First-principles data

| Formula | Symmetry | System | Theory | Remark | Result |
|---|---|---|---|---|---|
| Hf2TiO6 | C2/c | - | r²SCAN | - | electron self-trapping energy 0.78 eV; depth of the self-trapped electron's level 1.70 eV; self-trapping energy of an electron on a metal or metalloid 0.78 eV |
| In3Ga2Al4As9 | Imm2 | - | the study of doping limits (r2SCAN, against HSE06's band edges) | - | p-type doping limit above the valence-band top -0.44 eV; n-type doping limit below the conduction-band bottom -0.38 eV |
| Mg3ZnTe4 | P-43m | - | r²SCAN | - | volume 32.4 Å³/atom |
| BaGaThTiN3 | Cmcm | - | r²SCAN | - | density 6.94 g/cm³; energy above competing phases 55 meV/atom; cohesive energy 5.69 eV/atom; states at Fermi level 0.09 per eV per atom |
| V4AlSi2As5 | Cmm2 | - | r²SCAN | - | bulk modulus 144 GPa |
| KLiAgSbS4 | P-421m | - | r2SCAN+rVV10 | - | calculated band gap 1.63 eV |
| MnTaO2N | Cc | - | r2SCAN+rVV10 | - | formation energy -2.09 eV/atom |
| RbSiF5 | P21/c | - | r2SCAN+rVV10 | - | volume 13.6 Å³/atom |
| Tl3Cu7Mg16Al6Se32 | P-42m | - | r2SCANh | - | formation energy -1.06 eV/atom |
| LiRh5In4 | C2/m | - | r²SCAN | - | volume 15.8 Å³/atom |
| (110)-oriented barium aluminum tantalate surface | Fm-3m | - | r²SCAN | - | ionization potential 6.00 eV |
| MgPdAl | Pnma | - | r²SCAN | - | bulk modulus 92 GPa |
| Li6O2Te | Pmmn | - | HSE | - | calculated least direct gap 2.16 eV; calculated band gap with spin-orbit coupling 2.02 eV; density 2.47 g/cm³; energy above competing phases 138 meV/atom |
| TlGd4Al3Nb2O16 | P21/c | - | r2SCAN+rVV10 | - | volume 11.9 Å³/atom |
| Ni2MoO6 | P321 | - | r2SCAN+U | - | largest atomic moment 1.60 μB; magnetisation 0.26 T; lead of parallel spins over the best other order 12 meV per magnetic atom |
| HoBeSi | P63/mmc | - | r²SCAN | - | density 6.50 g/cm³; energy above competing phases -55 meV/atom; states at Fermi level 0.42 per eV per atom |
| tricadmium silicate | P4/nmm | Na substitutional on Cd | derived from HSE06, and from the study of a defect (r2SCAN, against HSE06's band edges, with one trapped carrier's self-interaction removed) | - | distance of the dopant's acceptor level from the nearer band edge 0.86 eV |
| (011)-oriented manganous phosphate surface | P21/c | - | r2SCAN+U | - | surface energy 0.54 J/m2 |
| La3N2 | Fddd | - | r2SCAN+rVV10 | - | formation energy -1.26 eV/atom |
| Co2MnN3 | Imm2 | - | r²SCAN | - | magnetic moment 0.00 μB/atom |
| KCa15Sb8 | P4mm | - | HSE | - | calculated band gap 0.00 eV |
| Cs3BiSe4 | P21/c | - | r2SCAN+rVV10 | - | shear modulus 7 GPa; Young's modulus 18 GPa |
| Chevrel-phase Mo3Se4 | - | - | r2SCAN+rVV10 | - | bulk modulus 42 GPa |
| Fe6GaTe2 | Cmcm | - | r²SCAN | the magnetic order is undecided | largest atomic moment 2.86 μB; magnetisation 1.23 T; size of the spin polarisation at Fermi level 28 %; lead of parallel spins over the best other order 1 meV per magnetic atom |
| CsSc3Te5 | C2/m | - | r2SCAN+rVV10 | - | bulk modulus 31 GPa |
| ZnH(OH) | P3m1 | - | r²SCAN | - | magnetic moment 0.00 μB/atom |
| Ni43Au14Al2 | P-3 | - | r²SCAN | the magnetic order is undecided | largest atomic moment 0.87 μB; magnetisation 0.46 T; size of the spin polarisation at Fermi level 62 %; lead of parallel spins over the best other order 0.0 meV per magnetic atom |
| Ca4HfTi3O12 | P21/c | - | HSE | - | calculated band gap 4.25 eV |
| LuNi4Ag | F-43m | - | r²SCAN | - | density 10.65 g/cm³; energy above competing phases 13 meV/atom; cohesive energy 4.58 eV/atom; states at Fermi level 0.78 per eV per atom |
| TiGaAlGe | P4/nmm | - | DFT-LDA | - | formation energy -0.40 eV/atom |
| NiAs-type beryllium telluride | P63/mmc | - | r2SCAN+rVV10 | - | formation energy 0.08 eV/atom |
| Ir2Si | P4/nmm | (111) surface | r²SCAN | - | work function 5.23 eV |